First-principles data

According to HSE06, NbMo (Imma) has a volume of 16.5 A^3/atom.